Calculated properties

| compound | symmetry | system | functional | remark | result |
|---|---|---|---|---|---|
| cyclo[CH(O)CHCH2CH2CHCH]_ad + O_ad → cyclo[CH(O)CHCHCH2CHCH]_ad + OH_ad on the (100) surface of Rh | - | - | harmonic transition-state theory on rev-vdW-DF2 | this method missed its lab check on barriers | log10 of the forward rate constant in site⁻¹ s⁻¹ at 200 °C and unit coverages 0.2; log10 of the forward rate constant in site⁻¹ s⁻¹ at 300 °C and unit coverages 2.4; log10 of the forward rate constant in site⁻¹ s⁻¹ at 400 °C and unit coverages 3.9 |
| Si0.5Ge0.5(100)-(2×1), with one Cl on each dimer atom | - | O atom (bonded to O, and to Si of the surface; O-O 1.51 Å, O-surface Si 1.66 Å) of intact adsorbed O2, coverage 0.82 per nm² | r2SCAN+rVV10 | one random arrangement of the alloy; at best metastable, as a reacted form is lower; a bond of the surface opens | height relative to the topmost heavy atom of the surface before adsorption -1.6 Å |
| polar orthorhombic (Pca21) Hf0.5Zr0.5O2 with Gd on 12.5% of the cation sites and compensating vacancies on 3.12% of the O sites | - | clamped to the polar phase's (111) plane at 0% biaxial strain, in its own lowest orientation, one quasi-random Hf14Zr14Gd4O62 cell | r2SCAN+rVV10 | - | effective coordination number of oxygen 3.3; mean O bond length 2.147 Å |
| gaseous IrI(CO) | - | name: carbonyliodoiridium | binary-encounter-Bethe (BEB) theory on G0W0 levels//ωB97X-D3(BJ) | not checked against measurements; a ground state's spin is unsure | maximum total electron-impact ionization cross section 14.9 Å²; incident electron energy at maximum ionization cross section 66 eV |
| free-standing rutile (P42/mnm) GeO2(110) slab with 6 cation layers | - | 2×1 lateral cell (36 Å²), no adsorbates, 2 substitutional Sc at Ge sites and 1 V_O, dopants in the subsurface cation layer | PBEsol on r2SCAN+rVV10 geometries | not checked against measurements | solution energy (taking up bixbyite Sc2O3 and giving off rutile GeO2) 1.225 eV per Sc; change in vacuum-level discontinuity on dopant incorporation (surface near the dopants minus remote surface) -1.98 eV |
| C | Fd-3m | Mn on C's site, charge 0, spin 1/2, about D2d symmetry, nucleus: C with 4 C at 1.53 to 1.55 Å, 3.92 Å from the atom with the most spin, mean of 8 alike | HSE06 hybrid DFT | - | isotropic ¹³C hyperfine coupling constant -1.91 MHz; ¹³C anisotropic hyperfine parameter b (A∥ = a + 2b) -0.16 MHz; site spin magnetisation (Voronoi-cell integration) -0.002 electrons; spin-up minus spin-down p occupation in the atom's PAW sphere -0.002 electrons |
| β-Si3N4 | P63/m | P on Si's site next to P on Si's site, net spin 0 μB at charge 0 and 1 μB at charge -1 | HISS | it has rearranged away from the named sites; one charge is never the lowest (negative U); such values missed their lab check | reorganisation energy λ for q = 0, starting at the q = -1 equilibrium geometry 2.36 eV; Huang-Rhys parameter for charge state 0, from the relaxed geometry of charge state -1 31; effective phonon frequency ħΩ for charge state 0 in the 0/-1 configuration coordinate diagram 72 meV; effective phonon frequency ħΩ for charge state -1 in the 0/-1 configuration coordinate diagram 37 meV; FWHM at 0 K of the luminescence from hole capture by a centre of charge -1 0.67 eV |
| non-crystalline SiO2 with 4.1 F atoms per square nanometre | - | etch step (*O)SiF3 + F(g) → *O• + SiF4(g) (F• breaking the last Si-O back bond, from the Si side; once the site has reacted with 2 HF), initial Si site coordination: 3 F at 1.56/1.57/1.57 Å + 1 O at 1.60 Å, A_cell = 1.45 nm² | rev-vdW-DF2//r2SCAN+rVV10 | r2SCAN+rVV10 missed its lab check on barriers; no saddle was found; one patch of a glass that a learned potential made; one site of one small amorphous model; semilocal DFT tends to lower or remove radicals' barriers; the surface is metastable, as it has a lower form | overall activation energy with desorption included, taken as the largest climb from any state to a later one 0.37 eV |
| the aqueous cleavage of the P-O bond of PO(OH)2-OPO(OH)2 (a cluster model of phosphosilicate glass) by HF2⁻ | - | 3 further explicit waters, etchant at 1 mol/L, associative path | r2SCAN-D4/SMD//B3LYP-D4 | this method missed its lab check | G(first intermediate, adduct) − G(separated reactants) at 25 °C -1.6 kJ mol⁻¹ |
| vitreous Sc2O3 | - | one triplet O2 molecule, lowest-energy solute site in one amorphous cell, centred 2.09 Å from the nearest atom of the solute-free host, minimum solute–host separation r(O–O) = 2.22 Å | PBE0-D3(BJ) on r2SCAN+rVV10 geometries | not checked against measurements; a learned potential made the glass; the search can miss sites where the gas takes an electron or reacts; the gas is partly an ion, which semilocal DFT favours; some of the gas's spin passes to the glass | insertion energy (from the gas phase, negative when bound) 2.03 eV |
| gaseous BCl3(PMe3) | - | name: trichloro(trimethylphosphine)boron | CCSD(T)//ωB97X-D3(BJ) | not checked against measurements; the ion is at best metastable | vertical electron detachment energy of the weakly bound anionic fragment complex 1.92 eV |
| hexagonal AlTa2C | No. 194 | one B atom captured by the Al monovacancy, boron with 4 Al and 6 Ta in its coordination shell | r2SCAN meta-GGA | - | lowest of the three local vibrational mode energies of B (host atoms fixed) 24 meV; ħω_2 of B in the frozen host (ω_1 ≤ ω_2 ≤ ω_3) 35 meV; highest vibrational mode energy ħω of B (host atoms fixed) 39 meV |
| HfH(NH2)Cp adsorbed on Hf/N-terminated HfN(100) | - | - | r2SCAN+rVV10//rev-vdW-DF2 | the same calculation in rev-vdW-DF2 missed its lab check | ΔE_f [Hf(s), CH4(g), NH3(g), H2(g) reference] 2.09 eV |
| reaction CH2C(CH2)NH* → CH2C(CH2)N* + H* on η2-CuAl(001) | - | - | non-spin-polarized r2SCAN+rVV10//rev-vdW-DF2 in VASP | the same calculation in rev-vdW-DF2 missed its lab check; these minima needn't be the lowest | forward activation energy from the local minimum immediately preceding the transition state 1.820 eV; activation energy for the back reaction from the local minimum just after the saddle point 0.844 eV |
| cubic SnBaO3 | No. 221 | cubic perovskite structure, stretched along [111] with the remaining stresses relaxed to zero | r2SCAN meta-GGA | - | length of the most stretched Ba–O bond at 0% tensile strain 2.922 Å; length of the most stretched Ba–O bond at 1% tensile strain 2.940 Å; length of the most stretched Ba–O bond at 2.5% tensile strain 2.966 Å; length of the most stretched Ba–O bond at 5% tensile strain 3.011 Å; length of the most stretched Ba–O bond at 7.5% tensile strain 3.056 Å; length of the most stretched Ba–O bond at 10% tensile strain 3.103 Å |
| tetragonal PbZr0.5Ti0.5O3(001) thin film (space group P4mm) with aluminum (001) top and bottom electrodes shorted together | - | 16 cation planes thick, ending in (Zr,Ti)O2 below and PbO above, ordered alloy, fcc Al strained to fit the film, abrupt single-domain model | TASK on r2SCAN+rVV10 geometries | not checked against measurements; an electrode reconstructed; carriers spilled into the film in r2SCAN+rVV10, so barriers and fields reflect a pinned band edge, not the interface | average electron barrier of the two contacts, poled up minus poled down -0.78 eV |